Simulation summary

At the HISS level, NbRuNiAl (space group F-43m) shows a lowest optical phonon at the zone centre (negative if imaginary) of 137.5 cm⁻¹.
At the r²SCAN level, TiCoAg (space group I4mm) shows a computed band gap of 0.00 eV.
At the HSE06 level, zinc metasilicate ilmenite shows a lowest optical phonon at the zone centre (negative if imaginary) of 144.9 cm⁻¹.
According to SevenNet-0 (machine-learned potential), YbNi4Cd (space group F-43m) (-3% biaxial strain in the (111) plane) has an energy relative to the unstrained cell of 18.59 meV/atom and a mean in-plane stress, positive in tension of -7.561 GPa.
At the rev-vdW-DF2 level, FePd₂Cu (space group P4/mmm) (uniaxial strain ε = +0.75% along [001]) shows a density of states within about 0.2 eV of the Fermi level of 0.694 states/eV per atom, a mean Fermi velocity of 4.371 10⁵ m/s, a spin polarisation near the Fermi level of -52.34 %, a largest spin moment on one atom of 2.947 μB, an energy relative to the unstrained cell of 0.122 meV/atom and a uniaxial stress, positive in tension of 0.582 GPa.
According to SevenNet-0 (machine-learned potential), TiTa₂Sb (space group P4₂/mmc) has a lowest optical phonon at the zone centre (negative if imaginary) of 99.42 cm⁻¹.
At the BEEF-vdW level, BaPdZn2Sn (space group Imm2) (at 2 GPa) shows a volume of 23.8 Å³/atom.
At the SOGGA11 level, Ba₂AuP (space group Fm-3m) shows a bulk modulus of 29 GPa.
At the PET-MAD-S 1.6 (machine-learned potential) level, BiGaF₆ (space group R-3) shows a formation energy of -2.74 eV/atom.
According to HSE06, ilmenite-type MnNiO3 (space group R-3) (-3% biaxial strain in the (0001) plane) has a net magnetic moment of 0.20 μB/atom. In experiments on unstrained MnNiO3 (R-3), the saturation moment per atom is 0.152 μB (0 K).
According to PBEsol, CuAlSn₂O₆ (space group R3) (P = 16 GPa) has a computed band gap of 0.00 eV.
At the r²SCAN level, TiAg (space group Pmma) shows a density of states within about 0.2 eV of the Fermi level of 0.744 states/eV per atom, a mean Fermi velocity of 3.896 10⁵ m/s, a spin polarisation near the Fermi level of -2.93 % and a largest spin moment on one atom of 1.147 μB.
At the r²SCAN level, Heusler HfPd₂In shows a volume of 17.5 Å³/atom.
According to rigid-ion Morse (force field), SrSnO₃ (strontium stannate) (space group Imma) (+4.5% shear deformation between [001] and [100]) (remark: doubtful) has an energy relative to the unstrained cell of 5.210 meV/atom and a shear stress of 3.304 GPa.
According to PBEsol, PdNi₂Al (space group P4/mmm) (uniaxial strain ε = -1.5% along [001]) has a lowest optical phonon at the zone centre (negative if imaginary) of 153.9 cm⁻¹.
At the MACE-MPA-0 (machine-learned potential) level, TaIrRhIn (space group I-4m2) shows a formation energy of -0.44 eV/atom.
According to HSE06, Ni2PtAl3 (space group Cmmm) has a density of states within about 0.2 eV of the Fermi level of 0.275 states/eV per atom.
According to r²SCAN, HfNbPd (space group P4/nmm) (remark: doubtful) has a Drude plasma energy (mean over directions) of 4.277 eV and a Drude plasma energy (in the basal plane) of 4.363 eV.
At the r²SCAN level, Ca₂CdWO₆ (space group R3) (remark: without LO-TO splitting) shows a highest zone-center phonon frequency of 806 cm-1.
At the SevenNet-0+D3(BJ) (machine-learned potential) level, In₂Bi₂Se₅ (space group P-3m1) (-4.5% (0001) biaxial strain, out-of-plane dimension fixed) (remark: without LO-TO splitting) shows a highest zone-center phonon frequency of 190 cm-1.
According to r²SCAN, RbSnH (space group P2₁/m) has a formation energy of -0.27 eV/atom.
At the HSE06 level, NbCuAg (space group P6₃/mmc) shows a formation energy of 0.19 eV/atom.
According to r²SCAN, KAgF₆ (space group R-3m) (P = 1.5 GPa) (remark: without LO-TO splitting) has a highest zone-center phonon frequency of 635 cm-1.
According to HSE06, Co3Al (space group Pm-3m) has a net magnetic moment of 1.18 μB/atom.